Computed values

Within DFT (PBEsol), the (110) surface of K2MnHgCl6 in P-1 (10.8 Å film) (remark: not the ground state) is found to have a magnetic moment of 0.50 μB/atom. monoclinic Sn₂CoCu₄S₇ in C2 was studied in MS1 (remark: not the ground state), where its magnetic moment equals 0.21 μB/atom.